SevenNet-0 (machine-learned potential) run on FeCuZn6 (P4/mmm, #123) (remark: not the ground state) finished: elastic constant C44 = 23.42 GPa, Poisson's ratio νH in the Hill approximation = 0.411, isotropic aggregate VP = 4.089 km s⁻¹, speed of sound (shear waves, polycrystal) = 1.586 km s⁻¹, Debye temperature from elastic constants = 224.0 K
PET-OMat-S (machine-learned potential) run on Ce3Ni2O6 (I4/mmm, #139) finished: elastic constant C44 = 19.95 GPa, Poisson's ratio νH in the Hill approximation = 0.334
MACE-MPA-0 (machine-learned potential) run on YZr2B6 (P6/mmm, #191) finished: elastic constant C44 = 202.3 GPa, Poisson's ratio νH in the Hill approximation = 0.173, isotropic aggregate VP = 9.268 km s⁻¹, speed of sound (shear waves, polycrystal) = 5.827 km s⁻¹, Debye temperature from elastic constants = 861.0 K
PET-OMAD-S (machine-learned potential) run on Cd4SSe2Te (P-4m2, #115) finished: elastic constant C44 = 21.29 GPa, Poisson's ratio νH in the Hill approximation = 0.364, isotropic aggregate VP = 3.556 km s⁻¹, speed of sound (shear waves, polycrystal) = 1.646 km s⁻¹, Debye temperature from elastic constants = 180.4 K